r²SCAN gives hexagonal scandium tin bismuth nitride Sc₄SnBiN₂ in P6̄m2 a Fermi-level DOS including spin-orbit effects of 0.51 per eV per atom.